DFT results

compound & case & functional & remark & mean ICOHP of the intact back bonds to Rh before the modification (lifted surface Rh bonded to 6 F of the added atoms) [eV] & mean ICOHP of the intact back bonds to Rh after the modification (lifted surface Rh bonded to 6 F of the added atoms) [eV] \\
\hline
initially unpassivated rhodium (100) surface with fluorine adsorbed to an areal density of 27.9 atoms/nm² & in-plane supercell area: 1.15 nm2 & r²SCAN+rVV10 & a rebuilt layer, which a real surface needn't reach; from a provisional projection; its electronic state is in doubt; r2SCAN+rVV10's magnetism here may be an artefact & -1.44 & -0.09 \\